DFT results

formula; space group; case; functional; remark; formation energy with the Fermi level at midgap [eV]
AsO5Sb; P2_12_12_1, No. 19; Sb interstitial, at the defect's most favorable μ limit; r2SCAN with HSE06 band edges; further charges may be stable; 0.92